Computed values

When Ti4SiN3 [P6_3/mmc] is calculated with r²SCAN+rVV10, the D_calc is 5.01 g/cm^3, the decomposition energy ΔEd (compound minus competing phases) is 32 meV/atom, the E_coh is 6.55 eV per atom and the DOS at the Fermi level is 0.44 per eV per atom.
We ran HSE06 on GaSiS [R-3m] and found that its cell volume per atom is 23.1 Å³/atom.
We ran r²SCAN, against HSE06's band edges on palladium substituting for tin (Pd_Sn) in columbite-type tin dioxide and found that its EC − ED is 2.03 eV and its ionization energy of the deepest defect level, measured from the nearer band edge is 1.10 eV.
When GaAl2P3 [Cc] is calculated with r²SCAN+rVV10, the theoretical lowest direct bandgap is 2.20 eV.